Computed values

According to HSE06 ΔSCF on r2SCAN+rVV10 geometries, a C atom (bonded to 3 H and Si; C-Si 1.86 Å; one of 2 alike) of intact adsorbed SiMe3(NMe2) on dried amorphous SiO2 substrate with exposed, strained silicon sites and 1.4 × 10¹⁴ free OH groups per cm² (0.69 nm⁻² coverage) (remark: its lab check passed, but had no case like this; one small patch, and a learned potential made the glass; the surface is metastable, as it has a lower form) has a C 1s BE (vs. E_vac of the adsorbate-free surface, one-point calibration to experiment) of 290.50 eV.